formula, symmetry, method, result
Rb2LiBP2, C2/m, r2SCAN+rVV10, 4p-projected electron count per Rb site in the occupied bands 6.0; occupied Rb 4p band center relative to the valence band maximum -11.50 eV; 2p-projected electron count per B site in the occupied bands 2.5; 3p-projected electron count per P site in the occupied bands 4.2; occupied P 3p band center relative to the valence band maximum -1.90 eV
La3MnS6, Cmc21, r2SCAN+rVV10, 5d-projected electron count per La site in the occupied bands 1.7; 4f-projected electron count per La site in the occupied bands 0.2; centre of gravity of the occupied La 4f states with respect to the Fermi energy -1.60 eV; 3d-projected electron count per Mn site in the occupied bands 5.3; centre of gravity of the occupied Mn 3d states with respect to the Fermi energy -2.95 eV; 3p-projected electron count per S site in the occupied bands 4.7
MgAg7In4, P-1, r²SCAN, 4d-projected electron count per Ag site in the occupied bands 9.8; centre of gravity of the occupied Ag 4d states with respect to the Fermi energy -5.17 eV; 5s-projected electron count per In site in the occupied bands 1.2; centre of gravity of the occupied In 5s states with respect to the Fermi energy -6.15 eV; 5p-projected electron count per In site in the occupied bands 2.6; centre of gravity of the occupied In 5p states with respect to the Fermi energy -3.28 eV
ordered Cs0.125Rb0.375K0.5Br, R-3m, r2SCAN+rVV10, 5p-projected electron count per Cs site in the occupied bands 6.0; occupied Cs 5p band center relative to the valence band maximum -6.19 eV; 4p-projected electron count per Rb site in the occupied bands 6.0; occupied Rb 4p band center relative to the valence band maximum -8.83 eV; 3p-projected electron count per K site in the occupied bands 6.0; occupied K 3p band center relative to the valence band maximum -11.45 eV
TiRuPtCu, Pmmm, r²SCAN, 3d-projected electron count per Ti site in the occupied bands 2.8; centre of gravity of the occupied Ti 3d states with respect to the Fermi energy -2.60 eV; 4d-projected electron count per Ru site in the occupied bands 7.5; centre of gravity of the occupied Ru 4d states with respect to the Fermi energy -2.28 eV; 5d-projected electron count per Pt site in the occupied bands 9.0; centre of gravity of the occupied Pt 5d states with respect to the Fermi energy -3.87 eV
CsK2B4PO10, P-1, r²SCAN, 5p-projected electron count per Cs site in the occupied bands 5.9; occupied Cs 5p band center relative to the valence band maximum -6.42 eV; 3p-projected electron count per K site in the occupied bands 6.0; occupied K 3p band center relative to the valence band maximum -11.32 eV; 2p-projected electron count per B site in the occupied bands 1.1; occupied B 2p band center relative to the valence band maximum -5.38 eV
tetragonal Nb3Si, -, r²SCAN, 4d-projected electron count per Nb site in the occupied bands 4.2; centre of gravity of the occupied Nb 4d states with respect to the Fermi energy -2.06 eV; 3p-projected electron count per Si site in the occupied bands 2.9; centre of gravity of the occupied Si 3p states with respect to the Fermi energy -3.39 eV
ordered AuIn0.5Al0.5Se2, I-4, r2SCAN+rVV10, 4p-projected electron count per Se site in the occupied bands 4.6; centre of gravity of the occupied Se 4p states with respect to the Fermi energy -3.66 eV